Simulation summary

Calculations on Ca<sub>8</sub>Bi<sub>4</sub>H<sub>2</sub>O (I4/mmm, No. 139) with r2SCAN+rVV10 yield an electron mass (in the ab plane) of 0.72 m_e and an electron mass (along c) of 1.4 m_e.

With r²SCAN, we obtain for SrPd<sub>2</sub>Ga<sub>2</sub> (P4/nmm, No. 129) a unscreened plasma energy of free electrons of 5.00 eV, a least unscreened plasma energy over polarisations of 3.56 eV, a lowest plasmon of 11.64 eV, a plasmonic quality −ε1/ε2 at 633 nm of 1.4, a sunlight absorbed by an opaque piece of 27 % and a daylight through a 10 nm film of 41 %.